Calculations on PbSnZnS3 in I4mm with DFT-PBEsol yield a calculated band-gap energy of 0.00 eV.
Experiment gives Pb0.5Sr0.5TiO3 (alloy) an optical gap of 3.55 eV (film). With DFT-PBEsol, we obtain for PbSrTi2O6 in P4/mmm (on the lattice of BaSrTi2O6) a calculated band-gap energy of 1.78 eV.